Within detailed balance with unit sticking on rev-vdW-DF2, BH3 on Rh(100) (remark: this method missed its lab check on binding energies) is found to have a log10 of the desorption rate constant in s⁻¹ (200 °C) of -15.1, a log10 of the desorption rate constant in s⁻¹ (300 °C) of -9.7 and a log10 of the desorption rate constant in s⁻¹ (400 °C) of -5.9.
surface-bound CH3N(CH3)CHCH2 on aluminum-terminated NiAl(100) was studied in detailed balance with unit sticking on optB88-vdW//rev-vdW-DF2 (remark: the same calculation in rev-vdW-DF2 missed its lab check on binding energies), where its log10 of the desorption rate constant in s⁻¹ (200 °C) equals -6.9, its log10 of the desorption rate constant in s⁻¹ (300 °C) equals -2.4 and its log10 of the desorption rate constant in s⁻¹ (400 °C) equals 0.8.
CH3C(CH2)CH3 adsorbed on Al/Cu-terminated θ-CuAl2(101) was studied in detailed balance with unit sticking on optB88-vdW//rev-vdW-DF2 (remark: the same calculation in rev-vdW-DF2 missed its lab check on binding energies), where its log10 of the desorption rate constant in s⁻¹ (200 °C) equals 10.7, its log10 of the desorption rate constant in s⁻¹ (300 °C) equals 11.5 and its log10 of the desorption rate constant in s⁻¹ (400 °C) equals 12.0.
Al(C2H5)2Cp adsorbed on Al/Cu-terminated η2-CuAl(001) (axes b < c < a) was studied in detailed balance with unit sticking on optB88-vdW//rev-vdW-DF2 (remark: the same calculation in rev-vdW-DF2 missed its lab check on binding energies; an adsorbate's ring lies on the surface, and has nearly left its metal), where its log10 of the desorption rate constant in s⁻¹ (200 °C) equals 1.6, its log10 of the desorption rate constant in s⁻¹ (300 °C) equals 4.9 and its log10 of the desorption rate constant in s⁻¹ (400 °C) equals 7.1.